Simulation summary

| formula | space group | method | result |
|---|---|---|---|
| orthorhombic Cs2ZnBr4 | Pnma | r2SCAN, of the electrons alone, at long wavelengths | n_max − n_min 0.014; real part of the refractive index 1.703 |
| monoclinic Re5RuB2 | Cm | r²SCAN | net magnetization 0.00 μB/atom |
| tetragonal BaMg2PbSn | P4/nmm | r2SCAN+rVV10 | atomic volume 29.5 A^3/atom |
| trigonal Pb2GeBr6 | P-31m | rev-vdW-DF2 | atomic volume 33.6 A^3/atom |